orthorhombic ZnGeN2 [Pna21], Cu substituting for Zn, 1 in 8 by HSE06 (remark: doubtful) => calculated widest DOS gap near the Fermi level E$_{F}$ 1.994 eV [measured: undoped ZnGeN2 (orthorhombic, Pna21): band gap = 3.3 eV (direct)]
Ca-Ag compound Ca$_{5}$Ag [C2/m] by PBEsol+D3 (remark: doubtful: it includes the strain energy of another functional's geometry) => formation enthalpy -0.08 eV atom⁻¹
AcRhH6 [R-3m], Ti substituting for Rh, 1 in 4 by SevenNet-l3i5+D3(BJ) (machine-learned potential) => substitution energy 0.62 eV
K3Na3Bi2 [P3m1], (11-20) surface, 14.1 Å film by HSE06 => surface energy 0.28 J m⁻²